Calculated properties

With HISS, we obtain for oxygen vacancy (V_O) close to the interface between amorphous Y2O3 and amorphous SiO2 (1.3 Å into the amorphous SiO2 from interface 1, at a site bonded to 2 Si + 1 Y) (remark: one site in one model; shallow levels aren't counted; includes a wider rearrangement of the stack) an equilibrium charge state for E_F = E_VBM of a-Y2O3 of 2 e and a stable charge state with the Fermi level at the conduction band minimum of a-Y2O3 of 0.00 e.